Calculated properties

Q: What does HSE06 hybrid DFT give for ScHgKCl₆ (P-31c)?
A: The calculated band gap is 4.12 eV.